DFT results

In experiments on Mn3O4 (I41/amd), the density is 4.86 g/cm³ (given as specific gravity) and the cohesive energy is 3226.6 kJ/mol (enthalpy of atomisation at 298 K). manganese(II,III) oxide (I41/amd, tetragonal) was studied in DFT-r2SCAN, where its density equals 4.88 g/cm³, its energy above competing phases equals -55 meV/atom and its cohesive energy equals 5.09 eV/atom.

tristrontium aluminate (R-3, rhombohedral) was studied in DFT-r2SCAN, where its density equals 4.06 g/cm³, its energy above competing phases equals 29 meV/atom and its cohesive energy equals 5.88 eV/atom.

Ni4CuZn3 (I4/mmm) was studied in DFT-r2SCAN, where its density equals 9.02 g/cm³, its energy above competing phases equals 9 meV/atom, its cohesive energy equals 3.55 eV/atom and its states at Fermi level equals 0.36 per eV per atom.

Within DFT-r2SCAN, Ti5Si3B (P63/mcm, hexagonal) is found to have a density of 4.43 g/cm³, an energy above competing phases of 33 meV/atom, a cohesive energy of 5.67 eV/atom and a states at Fermi level of 0.70 per eV per atom.

Within DFT-r2SCAN, Nb7Zn6 (R-3m, rhombohedral) is found to have a density of 8.35 g/cm³, an energy above competing phases of 45 meV/atom, a cohesive energy of 4.27 eV/atom and a states at Fermi level of 0.39 per eV per atom.

Within r2SCAN+rVV10, CoSnAs (P21/c, monoclinic) is found to have a density of 7.92 g/cm³, an energy above competing phases of 48 meV/atom, a cohesive energy of 3.94 eV/atom and a states at Fermi level of 0.47 per eV per atom.

RbYCdS3 (Cmcm, orthorhombic) was studied in r2SCAN+rVV10, where its density equals 3.97 g/cm³, its energy above competing phases equals 47 meV/atom and its cohesive energy equals 4.29 eV/atom.

Within DFT-PBEsol, YSn2 (Cmcm) is found to have a density of 7.15 g/cm³, an energy above competing phases of -16 meV/atom and a states at Fermi level of 0.44 per eV per atom.